Computed values

We ran DFT-LDA on Mo$_{2}$ZrS$_{4}$Te$_{2}$ [P-3m1] and found that its near-Fermi-level density of states (DOS, window half-width ≈ 0.2 eV) is 0.247 states/eV per atom.